PET-OMat-S (machine-learned potential) run on CaPd₂NiGa₄ (R3̄m) finished: lowest optical phonon at the zone centre (negative if imaginary) = 49.81 cm⁻¹
r2SCAN run on Zr₃Ti₃Sn₂Si (P6̄2m) finished: density of states within about 0.4 eV of the Fermi level = 0.570 states/eV per atom
PBEsol run on Zr₄TaC₄ (I4/m) finished: lowest optical phonon at the zone centre (negative if imaginary) = 140.5 cm⁻¹
r2SCAN run on Al₂SiTe (I4̄2d) (remark: doubtful) finished: mean electron effective mass = 0.34 m_e
PBEsol run on Pd2Au8Al (C2/m), (100) surface, 13.8 Å film finished: work function = 4.94 eV
r2SCAN+D3(BJ) run on ordered GeS₀.₅Se₁.₅ (Cm), tellurium-for-selenium substitution (TeSe) (site 3 of 3), 5.56% Te finished: lattice constant a = 11.04 Å, lattice constant b = 6.079 Å, lattice constant c = 6.203 Å, mean distance from the doped site to its 2 nearest neighbours = 2.571 Å, change in volume per atom = 1.238 %
PBEsol run on ordered Sr₀.₂₅Ca₀.₇₅Ag₂Al₂ (I4mm) finished: formation energy = -0.27 eV/atom
HSEsol run on Fe6SiGe2 (P-62m), (10-10) surface, 5.6 Å film finished: calculated band gap = 0.00 eV